Task: estimate the r²SCAN result for NaBa3NbO6 (R-3c).
Answer: average atomic basin volume of sodium from Bader analysis 8.6 Å³, average atomic basin volume of barium from Bader analysis 24.1 Å³, average atomic basin volume of niobium from Bader analysis 8.9 Å³ and average atomic basin volume of oxygen from Bader analysis 15.4 Å³

Task: estimate the r²SCAN result for AgCrO4 (P21/c).
Answer: main component Vzz of the EFG tensor at Ag -7.71 ×10²¹ V/m², Ag-site field-gradient asymmetry parameter 0.49, main component Vzz of the EFG tensor at Cr -2.17 ×10²¹ V/m², Cr-site field-gradient asymmetry parameter 0.57, modulus of the chromium nuclear quadrupole coupling e²Qq/h 7.86 MHz and highest Cr NQR frequency 4.14 MHz